First-principles data

amorphous ternary oxide containing indium and gallium in a mole ratio of 1 to 1, O atom (bonded to 3 In and 1 Ga; 3.52 Å from the defect) at an O vacancy holding one H (charge +1; as H on metal; the missing O was bonded to 3 In and 1 Ga; nearest metals Ga at 1.9 Å, In at 2.3 Å, In at 2.6 Å, In at 2.7 Å and Ga at 3.6 Å) by HSE06 on r2SCAN geometries (remark: such values missed their lab check; a learned potential made the glass) -> quadrupole coupling C_Q of ¹⁷O 2.26 MHz
NZr (#225), [211] tensile deformation with full transverse and shear relaxation by r2SCAN meta-GGA -> true tensile stress (at 1% tensile strain) 3.54 GPa, true tensile stress (at 2.5% tensile strain) 8.72 GPa, true tensile stress (at 5% tensile strain) 16.8 GPa, true tensile stress (at 7.5% tensile strain) 23.8 GPa, true tensile stress (at 10% tensile strain) 29.4 GPa, true tensile stress (at 12.5% tensile strain) 33.0 GPa
diffusion of W along the Σ9 (221)[11̄0] symmetric tilt grain boundary of fcc Ir by r2SCAN meta-GGA (remark: this method missed its lab check) -> segregation energy from its most stable site in bulk Ir (negative if bound) -0.20 eV
cubic rocksalt (B1) Al₀.₇₅Sc₀.₂₅N with zinc and hafnium substituting 8.33% and 8.33% of the cations, respectively, zero stress, one Al₂₈Sc₁₂Hf₄Zn₄N₄₈ special quasirandom structure (SQS) by r2SCAN+rVV10 -> effective coordination number of Al 5.8, mean bond length of Al 2.069 Å, effective coordination number of Sc 5.8, mean bond length of Sc 2.171 Å, effective coordination number of Zn 5.7, mean bond length of Zn 2.189 Å